DFT results

| Formula | Symmetry | Method | net magnetic moment μ [μB/atom] |
|---|---|---|---|
| WMnCa2O6 | P21/c | PBEsol+U | 0.5 |